Calculated properties

| compound | space group | theory | magnetic moment on the cobalt atom [μB] |
|---|---|---|---|
| CoCu3S4 | I-42m | DFT-r2SCAN | 1.85 |